DFT (r2SCAN) predicts that In$_{5}$MnHf (#123) has a density of states at the Fermi level of 0.35 per eV per atom. DFT (r2SCAN) gives Zn$_{2}$Mn (#191) a density of states at the Fermi level of 0.30 per eV per atom. DFT (r2SCAN) predicts that Al$_{3}$Pu (#166) has a density of states at the Fermi level of 0.77 per eV per atom. DFT (r2SCAN) predicts that KSn2 (P63/mmc) has a density of states at the Fermi level of 0.39 per eV per atom. DFT (r2SCAN) predicts that SnZn$_{2}$Ti$_{5}$ (#139) has a density of states at the Fermi level of 0.64 per eV per atom. DFT (r2SCAN) predicts that Ni$_{2}$FeCr (#119) has a density of states at the Fermi level of 0.73 per eV per atom. DFT (r2SCAN) predicts that Sn$_{2}$AuNiSr (#129) has a density of states at the Fermi level of 0.42 per eV per atom. DFT (r2SCAN) gives Mn$_{2}$CeNa$_{3}$Se$_{6}$ (#12) a density of states at the Fermi level of 0.34 per eV per atom. DFT (r2SCAN) gives ZnAu$_{6}$Y$_{2}$ (#164) a density of states at the Fermi level of 0.36 per eV per atom. DFT (r2SCAN) predicts that BaInSi (Imma) has a density of states at the Fermi level of 0.33 per eV per atom. DFT (r2SCAN) gives Ru$_{3}$Zr$_{7}$ (#186) a density of states at the Fermi level of 0.97 per eV per atom. DFT (r2SCAN) gives AlNb (#65) a density of states at the Fermi level of 0.41 per eV per atom.